| Compound | Space group | System | Functional | Remark | Result |
|---|---|---|---|---|---|
| LaIrSbO6 | P312 | (11-20) surface, 7.9 Å film | r²SCAN | - | E_surf 1.35 J/m² |
| CdZn3S2Se2 | Cm | (010) surface, 5.9 Å film | r²SCAN+D4 | - | E_surf 0.58 J/m² |
| tetragonal Ni₅AsTe₂ | I4/mmm | two-dimensional crystal, 1-layer-thick film | HSE06+D3(BJ) | doubtful: it includes the strain energy of another functional's geometry | formation energy -0.15 eV per atom |
| hexagonal SrCu₂Sn | P6₃/mmc | - | HSE | - | computed Eg 0.00 eV |
| tetragonal Zr₄GaAl | P4/mcc | neutral Al vacancy, vs. pure elements, 24 atoms/cell | r²SCAN | - | E_f 2.45 eV |
| monoclinic ZrTiNbN₃ | C2/c | (010) surface, 4.7 Å thick film | r²SCAN | - | density of states within about 0.2 eV of the Fermi energy 0.594 states/eV per atom |
| monoclinic Ga₂Al₂AsSb₃ | Cm | (010) surface, 4.3 Å thick film | GGA-PBEsol | - | E_surf 0.52 J/m² |
| trigonal Zr₂Ni₄InGa | P-3m1 | - | MACE-MPA-0 (machine-learned potential) | - | Voigt–Reuss–Hill shear modulus 62.74 GPa; E_VRH 164.8 GPa; single-crystal elastic constant C11 233.6 GPa; single-crystal elastic constant C12 113.1 GPa; single-crystal elastic constant C13 97.37 GPa; single-crystal elastic constant C33 240.3 GPa |
| monoclinic Zr₈C₃N₂ | C2/m | (110) surface, 11.1 Å thick film | r²SCAN | - | computed Eg 0.00 eV |
| monoclinic Cd₅STe₄ | Cm | P at the Te position (site 2 of 4), substitution level 1/12 | r²SCAN | - | substitutional energy 1.63 eV |
| PtNiCuRu | Imm2 | - | MACE-MPA-0 (machine-learned potential) | - | Voigt–Reuss–Hill shear modulus 77.88 GPa; E_VRH 207.7 GPa; highest zone-center phonon frequency of the computed cell 217.9 cm^-1; ΔH_mix relative to PtNiCu₂ (P4mm) and PtNiRu₂ (P4mm) 119.2 meV atom⁻¹; Poisson's ratio (Hill) 0.334; polycrystalline longitudinal sound velocity 4.865 km/s |
| hexagonal WN₂ | P6₄22 | (11-20) surface, 6.8 Å thick film | HISS+SOC | doubtful: it includes the strain energy of another functional's geometry | E_surf 2.95 J/m² |
| rhombohedral SnTe₂ | R-3m | - | DFT-LDA | doubtful: it includes the strain energy of another functional's geometry | formation energy -0.13 eV per atom |
| tetragonal Hf₂CN | P4/nmm | (100) surface, 6.4 Å thick film | HSE03+SOC | - | computed Eg 0.00 eV |
| Ru3Co | P-6m2 | neutral Co-on-Ru antisite (next to 3 Co and 9 Ru), 36-atom cell | GGA-PBEsol | - | density of states within about 0.4 eV of the Fermi energy 0.979 states/eV per atom; spin polarization near EF -4.36 %; total magnetic moment per cell 11.22 μB; maximum local spin moment 1.328 μB |
| orthorhombic Fe₄Co₂Pt₅Ni₅ | Amm2 | Ga at the Pt position (next to 2 Co, 4 Fe, 2 Ni and 4 Pt), substitution level 1/10 | PET-OMat-S (machine-learned potential) | - | substitutional energy -0.47 eV |
| monoclinic PdCuBr₆ | C2/m | two-dimensional crystal, 1-layer-thick film | DFT-LDA | doubtful: it includes the strain energy of another functional's geometry | formation energy -0.49 eV per atom |
| orthorhombic MgCd₇Ga | Fmm2 | - | r²SCAN | - | formation energy 0.01 eV per atom |
| Fe3PtPdNi3 | P4mm | neutral Ni-on-Pt antisite, 32-atom cell, from the pure elements | HSE | doubtful: it includes the strain energy of another functional's geometry | E_f 0.78 eV |
| CaHfN2 | R-3m | (11-20) surface, 11.4 Å film | HSE12s | - | computed Eg 1.68 eV |
| monoclinic Ba₂CoN₂ | C2/m | (010) surface, 8.4 Å thick film | vdW-DF-cx | - | WF 1.19 eV |
| A15 V₃Pd | - | Ir at the vanadium position, substitution level 1/24 | HSE | - | substitutional energy -1.04 eV |
| tetragonal Tl₂HgSnTe₄ | I-42m | (100) surface, 4.2 Å thick film | HSE | - | electron affinity χ 4.27 eV |
| tetragonal Nb₅Mn₄Ru | P4/mmm | - | GGA-PBEsol | - | density of states within about 0.2 eV of the Fermi energy 0.521 states/eV per atom; Voigt–Reuss–Hill shear modulus 90.19 GPa; E_VRH 240.9 GPa; single-crystal elastic constant C11 430.4 GPa; single-crystal elastic constant C12 144.6 GPa; single-crystal elastic constant C13 155.5 GPa |